Simulation summary

PW91 gives KBiTe$_{2}$ (R$\bar{3}$m) (cell parameters taken from TlBiTe$_{2}$) a polycrystalline shear modulus in the Voigt-Reuss-Hill approximation of 15.70 GPa, an aggregate Young's modulus Y (VRH) of 40.41 GPa, an elastic modulus C$_{11}$ of 56.39 GPa, an elastic modulus C$_{12}$ of 17.12 GPa and an elastic modulus C$_{13}$ of 24.19 GPa. WC predicts that Na3As-type lithium phosphide has a polycrystalline shear modulus in the Voigt-Reuss-Hill approximation of 35.04 GPa, an aggregate Young's modulus Y (VRH) of 81.56 GPa, an elastic modulus C$_{11}$ of 102.4 GPa, an elastic modulus C$_{12}$ of 23.00 GPa and an elastic modulus C$_{13}$ of 3.26 GPa.